{"compound": "monoclinic WCaSbO6", "space_group": "C2/c", "method": "r2SCAN+U", "field gradient Vzz (Ca) [×10²¹ V/m²]": 1.26, "field gradient's asymmetry (Ca)": 0.75, "quadrupole coupling size (Ca) [MHz]": 1.25, "highest NQR line (Ca) [MHz]": 0.251, "field gradient Vzz (W) [×10²¹ V/m²]": 17.1, "field gradient's asymmetry (W)": 0.22}
{"compound": "rhombohedral Co2Fe7Zr3", "space_group": "R-3m", "method": "r²SCAN", "field gradient Vzz (Co) [×10²¹ V/m²]": -7.50, "field gradient's asymmetry (Co)": 0.00, "quadrupole coupling size (Co) [MHz]": 76.2, "highest NQR line (Co) [MHz]": 16.3}
{"compound": "tetragonal InCuPt6", "space_group": "P4/mmm", "method": "r²SCAN", "field gradient Vzz (Cu) [×10²¹ V/m²]": -0.08, "field gradient's asymmetry (Cu)": 0.00, "quadrupole coupling size (Cu) [MHz]": 0.449, "highest NQR line (Cu) [MHz]": 0.225, "field gradient Vzz (In) [×10²¹ V/m²]": 0.37, "field gradient's asymmetry (In)": 0.00}
{"compound": "monoclinic Pd3NiTi2ZrAs4", "space_group": "Pm", "method": "r²SCAN", "field gradient Vzz (Zr) [×10²¹ V/m²]": -3.63, "field gradient's asymmetry (Zr)": 0.06, "quadrupole coupling size (Zr) [MHz]": 15.4, "highest NQR line (Zr) [MHz]": 4.63, "field gradient Vzz (Ni) [×10²¹ V/m²]": -0.68, "field gradient's asymmetry (Ni)": 0.68}
{"compound": "Sc5Pd4Cu", "space_group": "P4/mmm", "method": "r²SCAN", "field gradient Vzz (Cu) [×10²¹ V/m²]": 1.22, "field gradient's asymmetry (Cu)": 0.00, "quadrupole coupling size (Cu) [MHz]": 6.50, "highest NQR line (Cu) [MHz]": 3.25}
{"compound": "rhombohedral OsPa3Cs2O12", "space_group": "R-3m", "method": "r²SCAN", "field gradient Vzz (Cs) [×10²¹ V/m²]": 0.79, "field gradient's asymmetry (Cs)": 0.14, "quadrupole coupling size (Cs) [MHz]": 0.065, "highest NQR line (Cs) [MHz]": 0.014}
{"compound": "KTl2Sb", "space_group": "Cmcm", "method": "r2SCAN+rVV10", "field gradient Vzz (K) [×10²¹ V/m²]": -1.82, "field gradient's asymmetry (K)": 0.93, "quadrupole coupling size (K) [MHz]": 2.66, "highest NQR line (K) [MHz]": 1.51, "field gradient Vzz (Tl) [×10²¹ V/m²]": 5.75, "field gradient's asymmetry (Tl)": 0.74}
{"compound": "orthorhombic AlFe14V", "space_group": "Cmmm", "method": "r²SCAN", "field gradient Vzz (V) [×10²¹ V/m²]": 2.12, "field gradient's asymmetry (V)": 0.64, "quadrupole coupling size (V) [MHz]": 2.67, "highest NQR line (V) [MHz]": 0.546, "field gradient Vzz (Al) [×10²¹ V/m²]": -0.32, "field gradient's asymmetry (Al)": 0.57}
{"compound": "orthorhombic PdRhMn2", "space_group": "Cmmm", "method": "r²SCAN", "field gradient Vzz (Pd) [×10²¹ V/m²]": 2.62, "field gradient's asymmetry (Pd)": 0.88, "quadrupole coupling size (Pd) [MHz]": 41.8, "highest NQR line (Pd) [MHz]": 11.3}
{"compound": "K2Cd(TeO3)2", "space_group": "R-3m", "method": "r²SCAN", "field gradient Vzz (Te) [×10²¹ V/m²]": -38.9, "field gradient's asymmetry (Te)": 0.00, "field gradient Vzz (O) [×10²¹ V/m²]": 9.90, "field gradient's asymmetry (O)": 0.16, "quadrupole coupling size (O) [MHz]": 6.13, "highest NQR line (O) [MHz]": 1.83}
{"compound": "Ba4Zn6F19", "space_group": "I23", "method": "r²SCAN", "field gradient Vzz (Ba) [×10²¹ V/m²]": 4.04, "field gradient's asymmetry (Ba)": 0.00, "quadrupole coupling size (Ba) [MHz]": 23.1, "highest NQR line (Ba) [MHz]": 11.5, "field gradient Vzz (Zn) [×10²¹ V/m²]": 1.90, "field gradient's asymmetry (Zn)": 0.46}
{"compound": "PbNiPuO6", "space_group": "P-31c", "method": "r2SCAN+U", "field gradient Vzz (O) [×10²¹ V/m²]": 7.42, "field gradient's asymmetry (O)": 0.92, "quadrupole coupling size (O) [MHz]": 4.59, "highest NQR line (O) [MHz]": 1.23}
{"compound": "TaAl", "space_group": "P21/m", "method": "r²SCAN", "field gradient Vzz (Ta) [×10²¹ V/m²]": -19.5, "field gradient's asymmetry (Ta)": 0.90, "quadrupole coupling size (Ta) [MHz]": 1496, "highest NQR line (Ta) [MHz]": 293, "field gradient Vzz (Al) [×10²¹ V/m²]": 1.69, "field gradient's asymmetry (Al)": 0.89}
{"compound": "tetragonal CuTaTi2", "space_group": "P4/mmm", "method": "r²SCAN", "field gradient Vzz (Ti) [×10²¹ V/m²]": -0.58, "field gradient's asymmetry (Ti)": 0.00, "quadrupole coupling size (Ti) [MHz]": 3.45, "highest NQR line (Ti) [MHz]": 0.739, "field gradient Vzz (Ta) [×10²¹ V/m²]": -9.39, "field gradient's asymmetry (Ta)": 0.00}
{"compound": "trigonal In2VTi3", "space_group": "P-3m1", "method": "r²SCAN", "field gradient Vzz (V) [×10²¹ V/m²]": -0.33, "field gradient's asymmetry (V)": 0.00, "quadrupole coupling size (V) [MHz]": 0.415, "highest NQR line (V) [MHz]": 0.089, "field gradient Vzz (In) [×10²¹ V/m²]": 1.38, "field gradient's asymmetry (In)": 0.00}
{"compound": "SrRuGe3", "space_group": "P63/mmc", "method": "r²SCAN", "field gradient Vzz (Sr) [×10²¹ V/m²]": 3.09, "field gradient's asymmetry (Sr)": 0.00, "quadrupole coupling size (Sr) [MHz]": 22.8, "highest NQR line (Sr) [MHz]": 3.80, "field gradient Vzz (Ru) [×10²¹ V/m²]": 4.54, "field gradient's asymmetry (Ru)": 0.00}